DFT results

- CH₂CHCH₂/IrSi(011), Si-terminated (axes b < a < c), A = 1.57 nm²: rev-vdW-DF2 (remark: at best metastable in rev-vdW-DF2; a forced packing, past saturation) φ (coverage 8.3 nm⁻²) 4.27 eV, layer-averaged Bader charge of the adsorbates at a surface density of 8.3 nm⁻² -0.46 e
- gas-phase reaction P(CF3)Cl2 → PCl2 + CF3: PBE0-D3(BJ) P-L bond length in the reactant (L = leaving ligand, bound through C) 1.909 Å, total Wiberg-Mayer bond index to the leaving ligand 0.84, compliance-based force constant of the bond that breaks 240 N/m, q_Bader(LG), reactant (LG = leaving group) -0.49 e, vertical electronic dissociation energy (unrelaxed fragments) 264 kJ mol⁻¹
- alpha-BeO, B incorporated on the Be sublattice, lowest-energy configuration for each charge state: DFT-r2SCAN (remark: not checked against measurements) relaxation volume of the defect with charge -1, electron chemical potential at the VBM 5.4 Å^3, defect relaxation volume in charge state -1 at EF = E_CBM -2.5 Å^3, change in formation energy per unit tensile biaxial strain in the (001) plane for charge state -1 with the Fermi level at the valence band maximum -194 meV/%, lowest slope of formation energy vs. tensile strain among defect orientations, uniaxial stress along [100], charge -1, Fermi level at the valence band maximum -108 meV/%, max ∂E_form/∂ε for [100] uniaxial stress, tension positive, maximum taken over orientations, charge state q = -1, εF = VBM -4 meV/%
- gaseous Fe(O2CH)2⁺, cation of: bis(formato)iron: ωB97M-V//ωB97X-D3(BJ) 2S+1 (ground state) 6
- gaseous ZnH(OH)⁻, doublet, anion of: hydrido(hydroxo)zinc: ωB97X-D3(BJ) (remark: the ion is at best metastable) q_Hirshfeld(Zn) -0.25 e, Hirshfeld atomic charge of the terminal H on the Zn centre -0.25 e, hydroxo ligand Hirshfeld charge q(OH) -0.50 e, Hirshfeld ρs(Zn) 0.80, Hirshfeld atomic spin population of the lone hydrogen atom on the central zinc 0.09, Hirshfeld spin population on the hydroxo ligand 0.11
- am-InGaZnO₄, Ga atom (with a share of the trapped electrons; neighbours O at 1.89, 1.92, 1.95 and 1.96 Å; nearest metal In at 2.62 Å; 1.95 Å from the defect) at an O vacancy (charge 0; the missing O was bonded to 2 In and 2 Ga; nearest metals In at 1.6 Å, Ga at 2.0 Å, Ga at 2.4 Å, In at 2.6 Å and Zn at 2.9 Å): r2SCAN ΔSCF (remark: not checked against measurements; a learned potential made the glass) ΔBE(Ga 2p) relative to the Ga mean in the defect-free film -0.19 eV
- Pt(MeCp)Me3 adsorbed on fluorinated β-Ga2O3(010), with 2.9 terminal F and 8.7 bridging F per nm², 0.73 intact molecules per nm²: r2SCAN+rVV10 (remark: the surface is metastable, as it has a lower form; a bond of the surface opens) shortest bond from adsorbate C to surface Ga 2.08 Å, largest Δr(Pt–C) upon adsorption 0.142 Å, largest-magnitude change in C-C bond length on adsorption (signed) 0.069 Å, largest Δr(C–H) upon adsorption 0.023 Å
- α-cristobalite SiO2(101) with 4.9 single silanols per nm², etch step (*O)3Si(SH) + HCl(g) → (*O)3SiCl + H2S(g) (HCl replacing SH), 1.63 nm² cell: HSE06-D3(BJ)//r2SCAN+rVV10 (remark: r2SCAN+rVV10 missed its lab check on barriers; a higher saddle may lie on the way; a lower path may exist; the saddle covers only a later part of the step; the saddle covers only part of the step) reverse activation energy relative to the adsorbed products 1.60 eV